DFT results

* Cs2VSe3 (Cmcm): DFT (r2SCAN) (remark: the magnetic order is undecided) total magnetic moment per atom 0.17 μB/atom
* Zr5Sn4 (P63/mcm): DFT (r2SCAN) total magnetic moment per atom 0.00 μB/atom
* GeTe2 (P-3m1): r2SCAN+rVV10 total magnetic moment per atom 0.00 μB/atom
* CsCaBi (P4/nmm): DFT (r2SCAN) total magnetic moment per atom 0.00 μB/atom
* Nd2Zr3O8Cl2 (Pbcn): r2SCAN+rVV10 (remark: 4f moments left out) total magnetic moment per atom 0.00 μB/atom
* Sc3As2S (Immm): DFT (r2SCAN) total magnetic moment per atom 0.00 μB/atom
* PaPt2Al (P63/mmc): DFT (r2SCAN) total magnetic moment per atom 0.00 μB/atom
* Mn3RhAs4 (P2/m): DFT (r2SCAN) total magnetic moment per atom 1.47 μB/atom
* Li4Mn3O8 (C2/m): r2SCAN+U (remark: the magnetic order is undecided) total magnetic moment per atom 0.60 μB/atom
* PrRhGe3 (I4mm): DFT (r2SCAN) (remark: 4f moments left out) total magnetic moment per atom 0.00 μB/atom
* Li2Al2SiO6 (C222): DFT (r2SCAN) total magnetic moment per atom 0.00 μB/atom
* V7Ge (Pm-3): DFT (r2SCAN) total magnetic moment per atom 0.00 μB/atom
* Dion–Jacobson RbSr2Nb3O10: hybrid DFT (HSE06) total magnetic moment per atom 0.00 μB/atom
* Sr2OTe (P4/nmm): HSEsol total magnetic moment per atom 0.00 μB/atom
* Sm2Pt3Ge5 (Ibam): DFT (r2SCAN) (remark: 4f moments left out) total magnetic moment per atom 0.00 μB/atom
* Hg5O4Cl2 (Ibam): r2SCAN+rVV10 total magnetic moment per atom 0.00 μB/atom
* D024 DyAl3: DFT (r2SCAN) (remark: 4f moments left out) total magnetic moment per atom 0.00 μB/atom
* Sr2Ta2O7 (P21/c): DFT (r2SCAN) total magnetic moment per atom 0.00 μB/atom
* ZrTaTe4 (P-3m1): r2SCAN+rVV10 total magnetic moment per atom 0.00 μB/atom
* PdThTe2 (P3m1): rev-vdW-DF2 total magnetic moment per atom 0.00 μB/atom
* CrB-type BaPb (Cmcm): DFT (LDA) total magnetic moment per atom 0.00 μB/atom
* LuNi2Ge3 (I4/mmm): DFT (r2SCAN) total magnetic moment per atom 0.00 μB/atom
* FeScW2O8 (P-1): r2SCAN+U total magnetic moment per atom 0.00 μB/atom
* Zr3Ir (I-42m): DFT (r2SCAN) total magnetic moment per atom 0.06 μB/atom
* La3Mo14O30 (P1): r2SCAN+U total magnetic moment per atom 0.00 μB/atom
* Tc2Fe4Ga2C (P4/mmm): DFT (r2SCAN) total magnetic moment per atom 1.36 μB/atom
* Cr2TiSe4 (C2/m): DFT (r2SCAN) total magnetic moment per atom 1.14 μB/atom
* zinc-blende magnesium telluride: DFT (r2SCAN) total magnetic moment per atom 0.00 μB/atom
* Ti9O2N4 (P-3c1): DFT (r2SCAN) total magnetic moment per atom 0.00 μB/atom
* SrSi7N10 (Pc): r2SCAN+rVV10 total magnetic moment per atom 0.00 μB/atom
* Tl2MnSiTe4 (I-42m): r2SCAN+rVV10 total magnetic moment per atom 0.00 μB/atom
* tetragonal Heusler Rh2FeSn: OFR2 total magnetic moment per atom 1.00 μB/atom [measured: saturation moment per atom 0.76 μB (tetragonally distorted Heusler, from low-field study)]